* BaSn$_{2}$S$_{5}$ (space group Pccn), at 600 K: r2SCAN+rVV10 median speed of the phonons responsible for heat conduction along the hardest heat-flow direction 1.5 km s⁻¹, median lifetime of phonons carrying heat along the worst-conducting direction 8.8 ps
* Co(AsF$_{6}$)$_{2}$ (cobalt hexafluoroarsenate) (space group P$\bar{1}$): r2SCAN+U+rVV10 and HSE06 high-frequency dielectric constant ε$_{∞}$ 2.14, lattice contribution to the static dielectric constant 2.15, refractive index 1.46, birefringence 0.013, sub-bandgap reflectance 0.036, electronic polarizability 11.6 Å³ per formula unit
* Li$_{4}$(BH$_{4}$)(NH$_{2}$)$_{3}$ (space group I2$_{1}$3): DFT (r2SCAN) energy-harvesting figure of merit FOM_max 0.03 GPa
* CaPtGa$_{2}$ (space group Cmcm): DFT (r2SCAN) vib. free energy (50 K) 25 meV per atom, vib. free energy (100 K) 20 meV per atom, vib. free energy (200 K) -3 meV per atom, vib. free energy (298 K) -37 meV per atom, vib. free energy (600 K) -185 meV per atom, vib. free energy (1000 K) -441 meV per atom
* CrB-type HfPt: DFT (r2SCAN) thermal pressure coefficient along the a axis at 300 K 4.7 MPa/K, b-axis thermal pressure coefficient at 300 K 3.3 MPa/K, thermal pressure slope ∂P$_{th}$/∂T along c at 300 K 5.1 MPa/K
* cuprite (red copper oxide): DFT (r2SCAN) orientation-averaged linear expansion coefficient α(300 K) -0.7 ppm/K, mean coefficient of linear thermal expansion from 300 to 1000 K 0.8 ppm/K, direction-averaged linear thermal expansivity at 300 K from a full quasi-harmonic calculation -0.7 ppm/K, average Gruneisen parameter at 300 K -0.10, rate of pressure rise with temperature at constant volume at 300 K -0.25 MPa/K, ZPE-induced relative change in equilibrium volume 0.60 % of volume [experimental value: linear thermal expansion coefficient = 4.3 10⁻⁶/K (293 to 1023 K), Grüneisen parameter = 0.223 (cubic, 293 K, from measured expansion, bulk modulus and heat capacity)]
* La$_{2}$Cu$_{2}$O$_{5}$ (space group P4$_{2}$/m), at 600 K: DFT (r2SCAN) phonon frequency at which cumulative κ$_{lat}$ reaches 50% of the total 55 cm^-1, phonon frequency at which cumulative κ$_{lat}$ reaches 90% of the total 230 cm^-1
* Hf$_{2}$TlC MAX phase: DFT (r2SCAN) critical temperature for superconductivity with Coulomb parameter μ* = 0.10 0.00 K, critical temperature for superconductivity with Coulomb parameter μ* = 0.16 0.00 K